First-principles data

We ran r2SCAN on tetragonal Rb2CaMgAs2 (space group P-4m2) and found that its volume is 31.7 Å³/atom.